When NaLiTaNbO$_6$ [R3] is calculated with DFT (PBEsol), the volume is 11.3 Å3/atom.
We ran rVV10 on WSTe [P$\bar{6}$m2] and found that its volume is 22.2 Å3/atom.